{"compound": "CaIn₂Se₄ (calcium indium selenide)", "space_group": "I422", "method": "PET-OMAD-S (machine-learned potential)", "lowest optical phonon at the zone centre (negative if imaginary) [cm⁻¹]": 32.75}
{"compound": "Sn₅SSe₃Te", "space_group": "R3m", "method": "r2SCAN", "lowest optical phonon at the zone centre (negative if imaginary) [cm⁻¹]": 31.08}
{"compound": "Cd₂Mg₃S₂Te₃", "space_group": "R3m", "method": "PET-OMAD-S+D3(BJ) (machine-learned potential)", "lowest optical phonon at the zone centre (negative if imaginary) [cm⁻¹]": 19.22}
{"compound": "InScSeTe₂", "space_group": "R3̄m", "method": "rVV10", "lowest optical phonon at the zone centre (negative if imaginary) [cm⁻¹]": -31.25}
{"compound": "La2Al2O2Se3S", "space_group": "Pmc21", "system": "on the lattice of La2Ga2O2Se3S", "method": "HSE06", "lowest optical phonon at the zone centre (negative if imaginary) [cm⁻¹]": 55.44}
{"compound": "CaSnO3", "space_group": "R-3", "system": "+2% biaxial strain in the (0001) plane, other dimensions held", "method": "PBEsol", "lowest optical phonon at the zone centre (negative if imaginary) [cm⁻¹]": 146.5, "mean electronic relative permittivity": 4.000, "long-wavelength refractive index (mean over directions)": 2.000, "birefringence (extraordinary less ordinary index)": -0.119}
{"compound": "ScSbO3", "space_group": "R3m", "method": "PET-OMat-S (machine-learned potential)", "lowest optical phonon at the zone centre (negative if imaginary) [cm⁻¹]": 172.6}
{"compound": "Pb₂SeTe", "space_group": "Pmm2", "system": "uniaxial [010] strain of +2.4%", "method": "PET-MAD-S 1.6 (machine-learned potential)", "lowest optical phonon at the zone centre (negative if imaginary) [cm⁻¹]": -58.00}